Computed values

r2SCAN gives Al3CaO7Y [Cmm2, No. 35] a conduction-band density-of-states effective mass of 0.50 mₑ, a conduction band effective density of states Nc at 300 K of 8.9e+18 cm^-3, an energy distance from the lowest conduction band to the next of 0.91 eV, a hole eff. mass of 6.5 mₑ, a valence-band density-of-states effective mass of 8.3 mₑ and a NV (300 K) of 6e+20 cm^-3.

r2SCAN predicts that Ag5F8In [I-4, No. 82] has a conduction-band density-of-states effective mass of 0.42 mₑ, a conduction band effective density of states Nc at 300 K of 6.9e+18 cm^-3, an energy distance from the lowest conduction band to the next of 4.94 eV, a hole eff. mass of 4.9 mₑ, a valence-band density-of-states effective mass of 10 mₑ and a NV (300 K) of 8.1e+20 cm^-3.

r²SCAN+U gives BiCoO6Se [P-31c, No. 163] a conduction-band density-of-states effective mass of 2.9 mₑ, a conduction band effective density of states Nc at 300 K of 1.2e+20 cm^-3, an energy distance from the lowest conduction band to the next of 0.45 eV, a hole eff. mass of 1.4 mₑ, a valence-band density-of-states effective mass of 1.9 mₑ and a NV (300 K) of 6.6e+19 cm^-3.

r2SCAN gives O9Ta2Zn4 [P-1, No. 2] a conduction-band density-of-states effective mass of 4.3 mₑ, a conduction band effective density of states Nc at 300 K of 2.2e+20 cm^-3, an energy distance from the lowest conduction band to the next of 0.16 eV, a hole eff. mass of 3.1 mₑ, a valence-band density-of-states effective mass of 3.7 mₑ and a NV (300 K) of 1.8e+20 cm^-3.

r2SCAN gives O7Si2SrZr [C2, No. 5] a conduction-band density-of-states effective mass of 3.4 mₑ, a conduction band effective density of states Nc at 300 K of 1.6e+20 cm^-3, an energy distance from the lowest conduction band to the next of 0.12 eV, a hole eff. mass of 4.0 mₑ, a valence-band density-of-states effective mass of 4.5 mₑ and a NV (300 K) of 2.4e+20 cm^-3.

r2SCAN gives elpasolite Cs2F6InK [Fm-3m, No. 225] a conduction-band density-of-states effective mass of 0.55 mₑ, a conduction band effective density of states Nc at 300 K of 1e+19 cm^-3, an energy distance from the lowest conduction band to the next of 2.21 eV, a hole eff. mass of 4.2 mₑ, a valence-band density-of-states effective mass of 21 mₑ and a NV (300 K) of 2.4e+21 cm^-3.

r²SCAN+rVV10 predicts that CdMg2Sb2 [P3m1, No. 156] has a conduction-band density-of-states effective mass of 0.63 mₑ, a conduction band effective density of states Nc at 300 K of 1.2e+19 cm^-3, an energy distance from the lowest conduction band to the next of 1.38 eV, a hole eff. mass of 0.43 mₑ, a valence-band density-of-states effective mass of 0.93 mₑ and a NV (300 K) of 2.2e+19 cm^-3.

r²SCAN+rVV10 predicts that RbK2CdCl5 [Immm] has a conduction-band density-of-states effective mass of 0.52 mₑ, a conduction band effective density of states Nc at 300 K of 9.5e+18 cm^-3, an energy distance from the lowest conduction band to the next of 1.42 eV, a hole eff. mass of 1.7 mₑ, a valence-band density-of-states effective mass of 9.0 mₑ and a NV (300 K) of 6.8e+20 cm^-3.

r2SCAN predicts that CdK2O6Pt2 [C2/m, No. 12] has a conduction-band density-of-states effective mass of 3.2 mₑ, a conduction band effective density of states Nc at 300 K of 1.4e+20 cm^-3, an energy distance from the lowest conduction band to the next of 0.42 eV, a hole eff. mass of 2.3 mₑ, a valence-band density-of-states effective mass of 2.9 mₑ and a NV (300 K) of 1.2e+20 cm^-3.

r2SCAN predicts that orthorhombic O4SiSr2 has a conduction-band density-of-states effective mass of 0.45 mₑ, a conduction band effective density of states Nc at 300 K of 7.6e+18 cm^-3, an energy distance from the lowest conduction band to the next of 0.89 eV, a hole eff. mass of 2.9 mₑ, a valence-band density-of-states effective mass of 3.0 mₑ and a NV (300 K) of 1.3e+20 cm^-3.

r2SCAN predicts that CLaNa2O7P [P21/m, No. 11] has a conduction-band density-of-states effective mass of 2.7 mₑ, a conduction band effective density of states Nc at 300 K of 1.1e+20 cm^-3, an energy distance from the lowest conduction band to the next of 0.12 eV, a hole eff. mass of 12 mₑ, a valence-band density-of-states effective mass of 14 mₑ and a NV (300 K) of 1.4e+21 cm^-3.

r²SCAN+rVV10 predicts that C12H28Br12Cu6N4Pb [R-3] has a conduction-band density-of-states effective mass of 1.1 mₑ, a conduction band effective density of states Nc at 300 K of 3e+19 cm^-3, an energy distance from the lowest conduction band to the next of 0.48 eV, a valence-band density-of-states effective mass of 19 mₑ, a NV (300 K) of 2.1e+21 cm^-3 and a ΔE(VB1–VB2) of 0.08 eV.

r2SCAN predicts that LiBa4Mo2N7 [P2/c] has a conduction-band density-of-states effective mass of 1.8 mₑ, a conduction band effective density of states Nc at 300 K of 6e+19 cm^-3, an energy distance from the lowest conduction band to the next of 0.07 eV, a hole eff. mass of 8.7 mₑ, a valence-band density-of-states effective mass of 6.6 mₑ and a NV (300 K) of 4.3e+20 cm^-3.

r²SCAN+U gives Li3MnO14P4V [P1, No. 1] a conduction-band density-of-states effective mass of 20 mₑ, a conduction band effective density of states Nc at 300 K of 2.3e+21 cm^-3, an energy difference from the first conduction band to the next with the same spin of 1.82 eV, a ΔE from CBM to opposite-spin CBM of 1.28 eV, a hole eff. mass of 9.1 mₑ and a valence-band density-of-states effective mass of 5.2 mₑ.

r2SCAN predicts that AcMg2N4Ta [Pmn21, No. 31] has a conduction-band density-of-states effective mass of 0.48 mₑ, a conduction band effective density of states Nc at 300 K of 8.4e+18 cm^-3, an energy distance from the lowest conduction band to the next of 0.90 eV, a hole eff. mass of 1.6 mₑ, a valence-band density-of-states effective mass of 3.8 mₑ and a NV (300 K) of 1.9e+20 cm^-3.

r²SCAN+rVV10 predicts that NaAgSnBr6 [P312] has a conduction-band density-of-states effective mass of 0.50 mₑ, a conduction band effective density of states Nc at 300 K of 9e+18 cm^-3, an energy distance from the lowest conduction band to the next of 3.24 eV, a hole eff. mass of 2.3 mₑ, a valence-band density-of-states effective mass of 5.6 mₑ and a NV (300 K) of 3.3e+20 cm^-3.

r2SCAN predicts that La2O13P4 [C2/c, No. 15] has a conduction-band density-of-states effective mass of 29 mₑ, a conduction band effective density of states Nc at 300 K of 4e+21 cm^-3, an energy distance from the lowest conduction band to the next of 0.00 eV, a hole eff. mass of 3.6 mₑ, a valence-band density-of-states effective mass of 5.4 mₑ and a NV (300 K) of 3.2e+20 cm^-3.

r2SCAN gives BaF8PuRb2 [I-4m2, No. 119] a conduction-band density-of-states effective mass of 29 mₑ, a conduction band effective density of states Nc at 300 K of 4e+21 cm^-3, an energy difference from the first conduction band to the next with the same spin of 0.01 eV, a ΔE from CBM to opposite-spin CBM of 0.99 eV, a hole eff. mass of 37 mₑ and a valence-band density-of-states effective mass of 13 mₑ.

r²SCAN+U gives FeO6PtSb [P-31c, No. 163] a conduction-band density-of-states effective mass of 16 mₑ, a conduction band effective density of states Nc at 300 K of 1.6e+21 cm^-3, an energy difference from the first conduction band to the next with the same spin of 0.00 eV, a hole eff. mass of 2.2 mₑ, a valence-band density-of-states effective mass of 4.8 mₑ and a NV (300 K) of 2.7e+20 cm^-3.

r²SCAN+rVV10 predicts that Br2FrH [C2/c, No. 15] has a conduction-band density-of-states effective mass of 0.38 mₑ, a conduction band effective density of states Nc at 300 K of 6e+18 cm^-3, an energy distance from the lowest conduction band to the next of 1.35 eV, a hole eff. mass of 4.3 mₑ, a valence-band density-of-states effective mass of 7.5 mₑ and a NV (300 K) of 5.1e+20 cm^-3.

r2SCAN gives C6Cs2KMnN6 [P21/c, No. 14] a conduction-band density-of-states effective mass of 8.2 mₑ, a conduction band effective density of states Nc at 300 K of 5.9e+20 cm^-3, an energy difference from the first conduction band to the next with the same spin of 0.00 eV, a ΔE from CBM to opposite-spin CBM of 2.50 eV, a valence-band density-of-states effective mass of 14 mₑ and a NV (300 K) of 1.4e+21 cm^-3.

r²SCAN+U gives LiMn2(PO4)2·2H2O [P1, No. 1] a conduction-band density-of-states effective mass of 11 mₑ, a conduction band effective density of states Nc at 300 K of 9.3e+20 cm^-3, an energy difference from the first conduction band to the next with the same spin of 2.00 eV, a hole eff. mass of 43 mₑ, a valence-band density-of-states effective mass of 19 mₑ and a NV (300 K) of 2.1e+21 cm^-3.

r²SCAN+rVV10 gives C12H14I2N2 [P21/c, No. 14] a conduction-band density-of-states effective mass of 13 mₑ, a conduction band effective density of states Nc at 300 K of 1.2e+21 cm^-3, an energy distance from the lowest conduction band to the next of 0.00 eV, a hole eff. mass of 5.1 mₑ, a valence-band density-of-states effective mass of 6.6 mₑ and a NV (300 K) of 4.2e+20 cm^-3.

r²SCAN+U predicts that Li3Ni3O3F5 [Cm] has a conduction-band density-of-states effective mass of 3.0 mₑ, a conduction band effective density of states Nc at 300 K of 1.3e+20 cm^-3, an energy difference from the first conduction band to the next with the same spin of 0.28 eV, a ΔE from CBM to opposite-spin CBM of 1.89 eV, a hole eff. mass of 2.5 mₑ and a valence-band density-of-states effective mass of 2.1 mₑ.